Computed values

r2SCAN meta-GGA run on F_O defect in a-Ga-Zn-O (Ga/Zn = 2/1), O site originally coordinated by two Ga at 1.81 and 1.88 Å and one Zn at 1.99 Å (remark: a learned potential made the glass; not checked against measurements; one site in one model; one of its charges may have a lower form; includes a lasting rearrangement of the glass) finished: E_CBM - E(+/-) = -0.33 eV
HSE06 hybrid DFT run on O at an interstitial site in amorphous In-Zn oxide (In:Zn = 2:1 at. ratio), at a site where it rests at charge 0 as a peroxide ion, with O bonded to In at 2.26 Å, In at 2.31 Å, In at 2.34 Å, and O bonded to In at 2.22 Å, In at 2.33 Å, Zn at 2.47 Å (remark: a learned potential made the glass; not checked against measurements, and a related check on crystals missed; a single hole may be bound too weakly; one site in one model; includes a lasting rearrangement of the glass) finished: E_CBM - E(0/-) = 0.30 eV
HISS run on oxygen vacancy (V_O) in amorphous indium gallium zinc oxide with In:Ga:Zn = 1:3:2, site-averaged value (remark: a learned potential made the glass; not checked against measurements) finished: ε(+2/0) below the CBM, with both charge states at the same site = 0.74 eV
HSE06 hybrid DFT run on O-site Cl dopant in amorphous InGaZnO (In/Ga/Zn = 3/1/1), O site originally coordinated by Ga (1.83 Å) and two In (2.07 and 2.20 Å) (remark: a learned potential made the glass; not checked against measurements; one site in one model; one of its charges may have a lower form; includes a lasting rearrangement of the glass) finished: E_CBM - E(+/-) = -1.41 eV
DD-PBE0 run on Cl_O in a-InGaZnO₄ (cooling rate 270 K/ps), O site with Ga–O = 1.84 Å, Zn–O = 2.05, 2.18 Å and In–O = 2.14 Å before defect formation (remark: a learned potential made the glass; not checked against measurements; one site in one model; one of its charges may have a lower form; includes a lasting rearrangement of the glass) finished: E_CBM - E(+/-) = -0.27 eV
HSE06 hybrid DFT run on F_O defect in a-Ga-Zn-O (Ga/Zn = 1/2), O site originally coordinated by four Zn atoms at 1.95, 1.97, 2.00 and 2.02 Å (remark: a learned potential made the glass; not checked against measurements; one site in one model; one of its charges may have a lower form; includes a lasting rearrangement of the glass) finished: E_CBM - E(+/-) = -0.99 eV
HSE06 (relaxed in HSE06) run on interstitial H in amorphous In-Hf-Zn oxide (In:Hf:Zn = 3:1:2), mean over sites (remark: a learned potential made the glass; not checked against measurements; the RPA puts such levels lower in energy; some of its traps are shallow in r2SCAN, and may ionise in a larger cell) finished: E_CBM - E(+/-) = -0.39 eV, position of the +1/-1 charge-state transition below the conduction band bottom, once each charge state has taken any downhill hop = -0.40 eV
DD-RSH-CAM run on ferroelectric lithium niobate, Cu_{Li} (remark: less sure for a partly filled d or f shell; a charge may not be stable; this method missed its lab check) finished: E_CBM - E(0/-) = 0.57 eV
r2SCAN meta-GGA run on O at an interstitial site in amorphous In-Ga oxide (In:Ga = 1:5 at. ratio), site in which it sits as a peroxide ion with charge 0, the two O atoms having Ga neighbours at 1.87, 2.12 Å and at 1.89 Å respectively (remark: a learned potential made the glass; not checked against measurements, and a related check on crystals missed; the RPA puts such levels lower in energy; one site in one model; includes a lasting rearrangement of the glass) finished: E_CBM - E(0/2-) = 1.38 eV
HSE06 (relaxed in HSE06) run on N_O defect in a-In-Zn-O (In/Zn = 5/1), site-averaged value (remark: a learned potential made the glass; not checked against measurements, and a related check on crystals missed; the RPA puts such levels lower in energy) finished: E_CBM - E(+/-) = 0.17 eV
HISS run on hydrogen interstitial defect in amorphous In-Sn-Zn oxide of metal composition In:Sn:Zn = 3:1:2, structure 5, 145 atoms per cell (remark: a learned potential made the glass; not checked against measurements) finished: (+1/-1) transition level below the conduction band minimum (most stable site for each charge state, hydride only for charge -1) = -1.02 eV, E_c − E(+1/-1), lowest-energy site for each charge state = -0.70 eV
r2SCAN meta-GGA run on oxygen interstitial defect in amorphous In-Ga-Zn oxide of metal composition In:Ga:Zn = 5:1:6, site adopting a peroxide structure at charge 0, where one O sits 1.97 and 1.99 Å from two Zn and the other 2.15 and 2.24 Å from two In (remark: a learned potential made the glass; not checked against measurements, and a related check on crystals missed; a single hole may be bound too weakly; one site in one model; a lower form of another sort isn't counted) finished: E_CBM - E(0/-) = 0.05 eV